First-principles data

ScHf2Rh4Zn in R-3m, Al substituting for Zn, 1 in 4 | DFT-PBEsol | substitution energy E$_{sub}$ -0.62 eV
Hf$_2$ZrSe$_3$S$_3$ in Cm | DFT-PBEsol (remark: doubtful: it includes the strain energy of another functional's geometry) | alloy formation enthalpy from the P$\bar{3}$1m parent compounds ZrHf$_2$Se$_6$ and ZrHf$_2$S$_6$ 0.472 meV per atom
ZnLa$_2$BaS$_5$ in I4/mcm, $\mathrm{Hf_{La}}$ center, 1 of 8 replaced | DFT-HSE06 | theoretical width of the largest electronic gap close to E$_F$ 1.526 eV | theoretical electronic gap between occupied and empty levels 0.173 eV | total spin moment m$_s$ of the cell 0.999 μ_B | largest local spin magnetic moment μ$_{spin}$ 0.425 μ_B
Ni$_4$Pt in I4/m, $\mathrm{V_{Pt}}^{×}$ center, calculated in a cell of 30 atoms | DFT-r2SCAN | electronic DOS in a window of about ±0.4 eV centered on the Fermi energy 1.057 states/eV per atom | spin polarization near the Fermi level -70.44 % | total spin moment m$_s$ of the cell 20.51 μ_B | largest local spin magnetic moment μ$_{spin}$ 0.885 μ_B
α-HgNa | DFT (LDA) | electronic DOS in a window of about ±0.2 eV centered on the Fermi energy 0.366 states/eV per atom
Ru$_3$Mo$_2$Si$_3$Ge$_2$ in P2/m, $\mathrm{V_{Ge}}^{×}$ center, 30-atom supercell, elemental reference states | vdW-DF3-opt1 (remark: doubtful: it includes the strain energy of another functional's geometry) | energy of formation 1.17 eV
Sn$_2$ZnNa$_2$S$_6$ in Fdd2, $\mathrm{In_{Sn}}$ center, 1 of 8 replaced | DFT-r2SCAN | substitution energy E$_{sub}$ 0.81 eV
Pt$_6$Y$_2$Si (001) surface in C2/m, thickness t = 11.7 Å | DFT-r2SCAN | mean nearest-neighbor separation 2.513 angstrom | z$_{max}$ − z$_{min}$ of the slab's atomic positions 9.355 angstrom | shortest interatomic contact 2.367 angstrom
Nb2Ti3C5 in C2/m, (100) surface, 8.9 Å film | SevenNet-l3i5 (machine-learned potential) | surface energy σ 3.47 J/m²
rutile molybdenum dioxide in P4$_2$/mnm | SCAN+rVV10 | magnetic moment per atom 0.67 μB per atom
GaInS$_3$ in Cmc2$_1$, 2D slab, N = 2 layers | rev-vdW-DF2 | CBM effective mass 0.23 m0
CuPd$_3$Fe in Cmcm | DFT-r2SCAN | electronic DOS in a window of about ±0.2 eV centered on the Fermi energy 0.445 states/eV per atom | spin polarization near the Fermi level -42.01 % | largest local spin magnetic moment μ$_{spin}$ 3.385 μ_B